DFT results

Ge dangling bond with two Ge and one Si back-bond near the SiO2/Si0.25Ge0.75(001) interface, the Si0.25Ge0.75 relaxed, 0.5 Å into the Si0.25Ge0.75 from interface 2, total charge 0, reaction: Ge-H + H2O → Ge-OH + H2 by r2SCAN (remark: one path at one site in one model; not checked against measurements) => forward barrier height 2.08 eV
regular Hf-O bond near the interface of HfO2/nitrided SiO2 on Si(001), 1.1 Å into the amorphous SiO2 from interface 2, the first interface of SiO2 with HfO2, total charge 0, reaction: Hf-O + HF → Hf-F + H-O by RPBE (remark: one path at one site in one model; may include a change elsewhere in the stack; no saddle lies above both ends; not checked against measurements) => forward barrier height 1.99 eV
Si dangling bond with two Si and one O back-bonds near the SiO2/Si(001) interface (model 3), 0.7 Å into the Si from interface 2, total charge 0, reaction: Si-H + H′2 → Si-H′ + HH′ by r2SCAN (remark: one path at one site in one model; the same calculation in HSE06 missed its lab check) => forward barrier height 1.46 eV
C3≡Si• dangling bond near the SiO2/4H-SiC(11-20) interface, 0.8 Å into the 4H-SiC from interface 1, total charge 0, reaction: Si-H + H′2 → Si-H′ + HH′ by HSE06 (remark: one path at one site in one model; an end point may not be fully relaxed; this method missed its lab check) => forward barrier height 2.60 eV
regular Si-Si bond near the SiO2/relaxed Si0.5Ge0.5(001) interface, 0.7 Å into the Si0.5Ge0.5 from interface 2, total charge 0, reaction: Si-Si + H2O → Si-OH + H-Si by r2SCAN+rVV10 (remark: one path at one site in one model; not checked against measurements) => forward barrier height 1.74 eV, activation energy of the reverse reaction 1.54 eV, reaction energy (negative = exothermic) 0.21 eV
oxygen vacancy near the a-ZrO2/a-Al2O3 interface, 5.4 Å into the amorphous ZrO2 from interface 1, total charge +2, reaction: H in the O vacancy + H on a nearby anion → the vacancy + H2 by HSE06 (remark: one path at one site in one model; not checked against measurements) => forward barrier height 0.54 eV, activation energy of the reverse reaction 0.54 eV, reaction energy (negative = exothermic) 0.00 eV
C3≡Si• dangling bond near the Al2O3/4H-SiC(0001) interface, 0.8 Å into the 4H-SiC from interface 1, the Si face, (0001), of 4H-SiC against Al2O3, total charge 0, reaction: Si-H → H in one of that atom's back bonds by HISS (remark: one path at one site in one model; the same calculation in HSE06 missed its lab check) => forward barrier height 3.60 eV, activation energy of the reverse reaction 0.24 eV, reaction energy (negative = exothermic) 3.37 eV
interface-adjacent O vacancy for o-HfO2(100) on a-SiO2, 0.3 Å into the orthorhombic HfO2 from interface 1, total charge +2, reaction: H in the O vacancy + H on a nearby anion → the vacancy + H2 by r2SCAN (remark: one path at one site in one model; an end point may not be fully relaxed; the climb out of an intermediate well exceeds this barrier; more than one step, with one saddle converged; not checked against measurements) => forward barrier height 0.24 eV